First-principles data

With r2SCAN, we obtain for Sr4Te3 (R-3m, rhombohedral) (at a pressure of 1.5 GPa) a frequency of the lowest Γ-point optical mode (negative values denote imaginary frequencies) of 41.02 1/cm.
Calculations on Zn2CaP2 (P-3m1, trigonal) ((0001) biaxial strain, ε = -3%) with PBEsol yield a lattice strain perpendicular to the (0001) planes of 1.679 %.
Calculations on Lu2ZnIn (I4/mmm) with r2SCAN yield an average DOS within approximately ±0.4 eV of the Fermi level of 0.559 states/eV per atom and a largest normal-mode wavenumber at the simulation cell's Brillouin-zone center of 165.2 1/cm.
Calculations on Ga2Na2SeTe3 (C2, monoclinic) with LDA yield an average electron effective mass of 0.18 m_e.
With optPBE-vdW, we obtain for Cu2NbTiSi4 (P4mm, tetragonal) a calculated band-gap energy of 0.0 eV.
With LDA, we obtain for GaAlPN (Pmm2) an atomic volume of 15 A^3/atom.
Calculations on ZnAg2Cl4 (I-4, tetragonal) with PBEsol+D3(BJ) yield a ΔEf of -0.7 eV atom⁻¹.
Calculations on NiTaSi4 (R-3m, rhombohedral) with r²SCAN+rVV10 yield an average DOS within approximately ±0.2 eV of the Fermi level of 0.410 states/eV per atom.
With PET-OMat-S (machine-learned potential), we obtain for Ba2Ir2AgRhB4 (C222) a Hill-averaged shear modulus GH of 47.39 GPa, an E_VRH of 120.5 GPa, a Poisson's ratio from the Hill-averaged bulk and shear moduli of 0.272, a polycrystalline longitudinal sound velocity of 4.258 km s⁻¹, an aggregate shear-wave velocity VS of 2.384 km s⁻¹ and a Debye temperature (elastic) of 300.4 K.
With PBEsol, we obtain for RuSrGe3 (I4mm, tetragonal) a calculated band-gap energy of 0.0 eV.
Calculations on SnZnCl6 (R-3, rhombohedral) with PBEsol yield a frequency of the lowest Γ-point optical mode (negative values denote imaginary frequencies) of 63.05 1/cm.
Calculations on TiRuPt (P63/mmc) with PBEsol yield a frequency of the lowest Γ-point optical mode (negative values denote imaginary frequencies) of 77.88 1/cm, a phonon-limited in-plane resistivity ρab at room temperature of 40.67 μΩ cm, a phonon-limited resistivity along the c axis at room temperature of 21.40 μΩ cm, an electron-phonon coupling constant λ of 0.473 and an electron MFP at room temperature of 4.900 nm.
Calculations on Co2PdSn4 (R-3m) with r²SCAN+SOC yield an atomic volume of 19 A^3/atom.
Calculations on BiBaSbO6 (P312, trigonal) (lattice fixed to that of BaBiAsO6) with MN12-SX yield a calculated band-gap energy of 4.0 eV.
With r2SCAN, we obtain for CuRu2Sc3 (P4/mmm, tetragonal) an atomic volume of 17 A^3/atom.
With OFR2, we obtain for Zr2NbCo2 (Immm) (+1.2% biaxial strain in the (001) plane) a calculated band-gap energy of 0.0 eV.
With HSE06, we obtain for Ag4KCsRb2S4 (C2/m, monoclinic) ((100) biaxial strain, ε = +2%) a calculated band-gap energy of 1.4 eV.
With r2SCAN, we obtain for BiRb2SbO4 (C2, monoclinic) (uniaxially strained by +3% along [100], zero transverse strain) a frequency of the lowest Γ-point optical mode (negative values denote imaginary frequencies) of 55.98 1/cm, an average high-frequency dielectric constant of 3.515 and a direction-averaged n(0) of 1.875.
With r2SCAN, we obtain for Ga5Sb3Te3 (Pmm2, orthorhombic) a calculated band-gap energy of 0.3 eV.
With r2SCAN, we obtain for PtNiMo2Ti8 (I4/mmm, tetragonal) a density ρ of 7.313 g/cm³, an average nearest-neighbour interatomic distance of 2.687 Å, a unit-cell parameter a of 4.447 Å, a c-axis lattice parameter of 19.02 Å, a mean bond length at the Ni site for 8-fold coordination of 2.686 Å and a mean bond length at the Pt site for 8-fold coordination of 2.686 Å.
With PBEsol, we obtain for HfGeO4 (Cmmm, orthorhombic) a harmonic mean of the directional hole effective masses of 1.648 m_e, a Hill-averaged shear modulus GH of 115.8 GPa, an E_VRH of 297.1 GPa, a Poisson's ratio from the Hill-averaged bulk and shear moduli of 0.283 and a polycrystalline longitudinal sound velocity of 6.922 km s⁻¹.
Calculations on SrPbAlNbO6 (F-43m) with SevenNet-l3i5 (machine-learned potential) (remark: doubtful: the cell and its end members may not have kept one structure) yield an energy relative to the composition-weighted average of Sr2AlNbO6 and Pb2AlNbO6 in their Fm-3m forms of 0.620 meV per atom.
With MACE-MPA-0 (machine-learned potential), we obtain for BaNi3Li2 (P6/mmm) a Hill-averaged shear modulus GH of 22.59 GPa, an E_VRH of 59.88 GPa, an elastic modulus C11 of 98.28 GPa, an elastic modulus C12 of 51.52 GPa, an elastic modulus C13 of 28.06 GPa and an elastic modulus C33 of 104.3 GPa.
With HSE12s, we obtain for Sn2Ru2LaCa (P4mm, tetragonal) an atomic volume of 24 A^3/atom.